{"compound": "RbLiCl2", "space_group": "P41212", "method": "PBE0", "remark": "the crystal is unstable", "width of the electrochemical stability window vs. Li [V]": 3.78}